Cu<sub>2</sub>O(100) (native Cu oxide model, 5.6 bridging OH/nm²) vs. methylated a-SiO<sub>2</sub> (SiOCH model, 2.8 Si-CH<sub>3</sub>/nm² and 1.4 OH/nm²), initial uptake of bis(ethylcyclopentadienyl)ruthenium after the inhibitor acetic acid (100 Pa; a layer with a one-molecule gap in each cell wherever it stays, which leaves SiOCH with none), partial pressure of the precursor: 10 Pa by transition-state theory on rev-vdW-DF2//r2SCAN+rVV10 (no better than guessing on published processes) (remark: this method missed its lab check on sticking probabilities; first steps on ideal surfaces, not a film's selectivity; one patch of a glass that a learned potential made; the limits are for a further step that takes 1 s or no time; the slab may have a lower form; this approach missed its lab check on selectivity; uptake on SiOCH may be too high; uptake on oxidised Cu may be too low) -> lower limit of log10 of the uptake rate on oxidised Cu over that on SiOCH (150 °C) -2.9, upper limit of log10 of the uptake rate on oxidised Cu over that on SiOCH (150 °C) 0.1